Simulation summary

| formula | case | functional | remark | thermochemical threshold E_th(0 K) [eV] |
|---|---|---|---|---|
| dipolar dissociation (DD) channel e⁻ + SiCl3(NH2) → Cl⁻ + [SiCl2(NH2)]⁺ + e⁻ (gas phase) | - | r2SCAN-D4//ωB97X-D3(BJ) | not checked against measurements | 8.15 |
| gas-phase ion-pair formation e⁻ + Si(SiMe3)Cl2 → SiCl2⁻ + SiMe3⁺ + e⁻ | - | ωB97M-V//ωB97X-D3(BJ) | not checked against measurements | 6.66 |
| gas-phase dissociative electron attachment e⁻ + RuCpEt(CO)2 → RuCpEt(CO)⁻ (rearranged) + CO | - | B2GP-PLYP-D3(BJ)//ωB97X-D3(BJ) | not checked against measurements | 0.99 |
| the gas-phase dissociative ionization e⁻ + ReO2Br → ReO2⁺ + Br + 2 e⁻ | - | B2GP-PLYP-D3(BJ)//ωB97X-D3(BJ) | not checked against measurements; a ground state's spin is unsure | 13.34 |
| gas-phase dissociative ionization e⁻ + GeCl(OMe) → Ge(OMe) + Cl⁺ + 2 e⁻ | - | B2GP-PLYP-D3(BJ)//ωB97X-D3(BJ) | not checked against measurements | 17.16 |
| gas-phase dissociative ionization e⁻ + GeEtCl2 → GeEtCl + Cl⁺ + 2 e⁻ | - | ωB97M-V//ωB97X-D3(BJ) | not checked against measurements | 15.63 |
| gas-phase dissociative ionization e⁻ + Ir(Me-amd)(C2H4) → Ir(Me-amd) + C2H4⁺ + 2 e⁻ | Me-amd: N,N'-dimethylacetamidinato | PBE0-D3(BJ)//ωB97X-D3(BJ) | not checked against measurements | 12.93 |
| gas-phase dissociative electron attachment e⁻ + TeCl(OMe) → Te(OMe)⁻ + Cl | - | CCSD(T)//ωB97X-D3(BJ) | not checked against measurements | 0.83 |
| the gas-phase dissociative electron attachment e⁻ + GaMe2(CH2SiMe3) → GaMe2⁻ + CH2SiMe3 | - | PBE0-D3(BJ)//ωB97X-D3(BJ) | not checked against measurements | 2.31 |
| gas-phase dissociative electron attachment e⁻ + GeMe3(SiMe3) → GeMe3 + SiMe3⁻ | - | B2GP-PLYP-D3(BJ)//ωB97X-D3(BJ) | not checked against measurements | 2.50 |
| dissociative attachment process e + WF(NH2) → F + W(NH2)⁻ in the gas phase | - | B2GP-PLYP-D3(BJ)//ωB97X-D3(BJ) | not checked against measurements; a ground state's spin is unsure | 5.67 |
| gas-phase ion-pair process e⁻ + Ta(NH2)4 → Ta(NH2)3⁺ + NH2⁻ + e⁻ | - | PBE0-D3(BJ)//ωB97X-D3(BJ) | not checked against measurements | 8.89 |
| the gas-phase dissociative ionization e⁻ + WI3 → WI2⁺ + I + 2 e⁻ | - | ωB97M-V//ωB97X-D3(BJ) | not checked against measurements | 10.78 |
| gas-phase reaction e + TiF(OH) → OH⁺ + TiF + 2e | - | ωB97M-V//ωB97X-D3(BJ) | not checked against measurements | 18.17 |
| the gas-phase dissociative ionization e⁻ + SiCl(NH2)2 → SiCl(NH2) + NH2⁺ + 2 e⁻ | - | CCSD(T)//ωB97X-D3(BJ) | not checked against measurements | 13.60 |
| the gas-phase ion-pair formation e⁻ + AlCpH2 → AlCpH⁺ + H⁻ + e⁻ | - | r2SCAN-D4//ωB97X-D3(BJ) | not checked against measurements | 7.98 |
| gas-phase dissociative ionization e⁻ + Ni(CO)3(CNMe) → Ni(CO)3⁺ + CNMe + 2 e⁻ | CNMe: methyl isocyanide | r2SCAN-D4//ωB97X-D3(BJ) | not checked against measurements; the double hybrid and the other functionals disagree | 10.16 |
| the gas-phase dissociative electron attachment e⁻ + Ru(PF3)3 → Ru(PF3)2⁻ + PF3 | - | PBE0-D3(BJ)//ωB97X-D3(BJ) | not checked against measurements; a ground state's spin is unsure | -0.21 |
| the gas-phase dissociative electron attachment e⁻ + AlCl(NEt2) → AlCl + NEt2⁻ | - | PBE0-D3(BJ)//ωB97X-D3(BJ) | not checked against measurements | 1.30 |
| gas-phase dissociative ionization e⁻ + SiF3(NHMe) → SiF3⁺ + NHMe + 2 e⁻ | - | CCSD(T)//ωB97X-D3(BJ) | not checked against measurements | 13.93 |
| the gas-phase dissociative ionization e⁻ + AlMe2 → AlMe + CH3⁺ + 2 e⁻ | - | PBE0-D3(BJ)//ωB97X-D3(BJ) | not checked against measurements | 11.97 |
| gas-phase dissociative electron attachment e⁻ + GeCl3(OtBu) → GeCl2(OtBu)⁻ + Cl | - | B2GP-PLYP-D3(BJ)//ωB97X-D3(BJ) | not checked against measurements | 0.47 |
| the gas-phase dissociative ionization e⁻ + SnCl3(OMe) → SnCl2(OMe) + Cl⁺ + 2 e⁻ | - | r2SCAN-D4//ωB97X-D3(BJ) | not checked against measurements | 16.50 |
| dissociative electron ionisation of an isolated InF(NH2)2 molecule into InF(NH2)⁺, neutral NH2 and 2 outgoing electrons | - | ωB97M-V//ωB97X-D3(BJ) | not checked against measurements | 10.74 |